DFT results

PBEsol on r2SCAN geometries predicts that one impact of a neutral 25 eV Ar atom on α-quartz SiO2(0001) with 9.7 geminal silanols per nm², after adding 5.6 HCl per nm² (incident along the normal, aimed at a point 0.1 Å from the highest Si atom, on a line that passes 1.22 Å from Cl 0.6 Å above the top and 0.10 Å from Si 1.1 Å below the top, slab at 0 K, at the moment of the greatest force on the projectile) (remark: not checked against measurements; one trajectory, not a mean) has a P.E. w.r.t. the resting slab and a non-interacting projectile of 7.06 eV.